DFT results

Compound & Case & Functional & Remark & log10 of the Mo(110)/SiO$_2$ uptake rate ratio at 150 °C & log10 of the Mo(110)/SiO$_2$ uptake rate ratio at 250 °C & log10 of the Mo(110)/SiO$_2$ uptake rate ratio at 350 °C \\
\hline
pair of bare Mo(110) and, as its reference, amorphous SiO$_2$ with 4.1 OH/nm² & initial uptake of bis(tert-butylimido)bis(dimethylamido)molybdenum after the inhibitor acetylacetone (enol) (100 Pa; a full layer wherever it stays), P$_{prec}$ = 10 Pa & transition-state theory on optB88-vdW//r2SCAN+rVV10 (no better than guessing on published processes) & r2SCAN+rVV10 missed its lab check on sticking probabilities; first steps on ideal surfaces, not a film's selectivity; one patch of a glass that a learned potential made; the slab has a lower form; this approach missed its lab check on selectivity; uptake on Mo(110) may be too low; uptake on SiO2 may be too high & -53.4 & -45.1 & -39.5 \\